Simulation summary

## c-[CCCH₂CH₂CHCHCH₂CH]* + O* → c-[CCCH₂CH₂CCHCH₂CH]* + OH* on Ru(0001)
harmonic transition-state theory on r2SCAN+rVV10//rev-vdW-DF2 results
remark: the same calculation in rev-vdW-DF2 missed its lab check on barriers
log10 of the forward rate constant in s⁻¹ (200 °C, per site at unit coverages): -1.8
log10 of the forward rate constant in s⁻¹ (300 °C, per site at unit coverages): 0.8
log10 of the forward rate constant in s⁻¹ (400 °C, per site at unit coverages): 2.7
log10 of the backward rate constant in s⁻¹ (300 °C, per site at unit coverages): 5.6

## α-cristobalite SiO₂(101) with 4.9 Q³ silanols/nm², C atom (in a molecule with no bond to the surface; bonded to 2 H, N and C) of intact adsorbed BuNH2, coverage 0.61 per nm²
HSE06 ΔSCF on r2SCAN+rVV10 geometries results
remark: its lab check passed, but had no case like this
core-level C 1s binding energy (from the vacuum level of the adsorbate-free surface, calibrated to one measured line): 291.35 eV

## amorphous InGaZnO4, O atom (neighbours Ga at 1.86 Å (which has 4 O), Ga at 1.88 Å (4 O), In at 2.20 Å (5 O); 2.41 Å from the defect) at an O vacancy (charge +2; the missing O was bonded to 2 Ga and 1 Zn; nearest metals Ga at 1.6 Å, Zn at 1.9 Å, Zn at 2.5 Å, Ga at 2.8 Å and Zn at 3.1 Å)
r2SCAN ΔSCF results
remark: not checked against measurements; a learned potential made the glass; includes a lasting rearrangement of the glass; without the cell's charged background, about 0.2 eV higher per unit of positive charge
core-level O 1s binding-energy shift (relative to its element's mean in the defect-free film): 0.47 eV

## CHCHCHC adsorbed on Si/Ti-terminated C54-TiSi2(131) (axes a < b < c)
rev-vdW-DF2 results
net Bader charge on the adsorbate: -2.83 e
work function change on adsorption (one adsorbate per 1.11 nm²): -0.24 eV
highest harmonic wavenumber of the adsorbate: 3080 cm-1

## PH₃ on m-HfO₂(-111) bearing 2.3 singly coordinated OH, 2.3 bridging OH and 2.3 molecular H₂O per nm², coverage 0.76 per nm², intact
r2SCAN+rVV10 results
remark: not checked against measurements
adsorption energy (negative if bound): -0.67 eV

## isolated neutral F–Zr atom pair, lowest electronic state found, relative to the separate atoms
scalar-relativistic PBE0 results
remark: not checked against measurements
interaction energy (1.6 Å apart): -4.952 eV

## otherwise H-passivated (111) surface of Si, band of the Si-P stretch of PH2 bonded to Si (mixed with the motion of the slab's own bonds; one mode per cell) at the reacting site after the step PH3(g) → PH2* + H* (at two neighbouring top atoms (bare Si and bare Si)), 1.2 nm² cell
r2SCAN+rVV10 results
remark: the product may have lower forms
mean length of the stretching bonds: 2.273 Å
Cartesian force constant between the bond's two atoms (along the bond): 9.1 eV/Å²
share of the named motion in the band: 76 %

## AlN(10-10) surface with each top-layer Al capped by one NH₂ and each top-layer N by one H, band of the Al-N stretch of NH2 bonded to Al and Hf (one mode per cell) at the reacting site after the step N-H* + HfCl4 → N-HfCl3* + HCl, 0.9 nm² cell
r2SCAN+rVV10 results
remark: noisy force constants; the product may have lower forms; less sure, as it couples to atoms that were held
harmonic wavenumber: 632 cm-1

## sapphire (aluminum(III) oxide), nearest-neighbor C_Al–V_Al pair, charge +1, spin 3/2, about C1 symmetry, nucleus: O with 4 Al at 1.85 to 2.07 Å, 2.44 Å from the atom with the most spin
r2SCAN on HSE06 geometries results
remark: a state with opposed spins is lower; the ground state is unsure; the sign means little, as η is near 1
quadrupole coupling eQVzz/h of ¹⁷O: 0.87 MHz

## Mo(CH3NCH2)(N(CH3)2)3 adsorbed on Mo(110) precovered with 24.0 B per nm², 1.75 nm² cell
r2SCAN+rVV10//rev-vdW-DF2 results
remark: the same calculation in rev-vdW-DF2 missed its lab check on clean surfaces; the search may have missed a lower arrangement of the layer
formation energy (against Mo(s), CH4(g), NH3(g) and H2(g)): 5.59 eV
change in adsorption energy from the clean surface (positive if weaker): 0.24 eV

## zincblende carborundum, Cl_C center, charge +3, no free-carrier scattering, 1e20 defects/cm³
HSE06 (partly with r2SCAN force constants) + T-matrix and Boltzmann transport results
remark: the same calculation in r2SCAN missed its lab check on dopants that give free carriers; the defect's scattering is probably a little low; from a small supercell, whose images affect the defect strongly
mean phonon-defect scattering rate (2 THz): 0.17 ns⁻¹
mean phonon-defect scattering rate (3 THz): 1.0 ns⁻¹
mean phonon-defect scattering rate (4 THz): 4.3 ns⁻¹
mean phonon-defect scattering rate (6 THz): 100 ns⁻¹
mean phonon-defect scattering rate (8 THz): 160 ns⁻¹
mean phonon-defect scattering rate (12 THz): 98 ns⁻¹

## amorphous oxide of In and Ga in the atomic ratio 1:1, O atom (bonded to 2 In and 2 Ga at 1.98 to 2.10 Å), defect-free, quenched sample 2
r2SCAN with semicore states results
remark: such values missed their lab check; a learned potential made the glass
quadrupole coupling C_Q of ¹⁷O: -1.78 MHz

## RhCl(PF3)2 adsorbed on Si-terminated MnP-type RhSi(011) (axes b < a < c)
RPBE//rev-vdW-DF2 results
remark: the same calculation in rev-vdW-DF2 missed its lab check on binding energies
harmonic free energy of adsorption at 10 Pa (200 °C): -1.07 eV
harmonic free energy of adsorption at 10 Pa (300 °C): -0.79 eV
harmonic free energy of adsorption at 10 Pa (400 °C): -0.51 eV

## one yttrium atom on an unsupported 1H-phase MoS₂ monolayer with one sulfur vacancy on the upper side, where it lands from above, in a periodic sheet of 80 atoms
r2SCAN+rVV10 results
highest filled level relative to the vacuum (on the atom's side): -4.99 eV
lowest empty level relative to the vacuum (on the atom's side): -4.46 eV

## the gas-phase ligand exchange ZrCl4 + AlH3 → ZrHCl3 + AlH2Cl
ωB97X-D3(BJ) results
reaction entropy at 298 K and 1 bar: 27.7 J/(mol K)
zero-point contribution to the reaction enthalpy: 2.2 kJ/mol

## gas-phase dissociative electron attachment e⁻ + OsMe → Os + CH3⁻
B2GP-PLYP-D3(BJ)//ωB97X-D3(BJ) results
remark: not checked against measurements
thermochemical threshold energy at 0 K: 2.53 eV

## monolayer MoS₂ with 2.9 × 10¹⁴ cm⁻² of adsorbed oxygen, removal of one surface atom as SO2(g), 1.40 nm² cell
HSE06//r2SCAN+rVV10 results
remark: not checked against measurements; an upper bound; this coverage is unstable against its neighbours, or a lower structure was missed
removal energy (at the easiest site found, with any ligands taken from the surface): 0.80 eV

## amorphous In-Ga-Zn-O (In:Ga:Zn = 2:1:3), Zn atom (neighbours O at 1.91, 1.95 and 2.09 Å; H at 1.67 Å; nearest metal Zn at 2.91 Å; 1.67 Å from the defect) at interstitial H (charge -1; as H on metal; nearest metals Zn at 1.7 Å, In at 2.0 Å, Zn at 3.0 Å, In at 3.0 Å and Zn at 3.5 Å)
r2SCAN ΔSCF results
remark: not checked against measurements; a learned potential made the glass; usually not the lowest form at this charge; without the cell's charged background, about 0.2 eV higher per unit of positive charge
core-level Zn 2p binding-energy shift (relative to its element's mean in the defect-free film): -0.34 eV

## gaseous Al(C6H15N)Br3 (C6H15N has SMILES CCN(CC)CC), from the crystal with space group Pna21, 4 formula units per primitive cell, an ordered model of a disordered crystal
rev-vdW-DF2 results
dipole moment: 7.33 D
mean Al-Br bond length: 2.302 Å
mean Al-N bond length: 2.053 Å

## adsorbed CH₂NH on Si-terminated NbSi₂(10-12)
r2SCAN+rVV10//rev-vdW-DF2 results
remark: the same calculation in rev-vdW-DF2 missed its lab check on binding energies
harmonic free energy of adsorption at 10 Pa (200 °C): -0.73 eV
harmonic free energy of adsorption at 10 Pa (300 °C): -0.45 eV
harmonic free energy of adsorption at 10 Pa (400 °C): -0.18 eV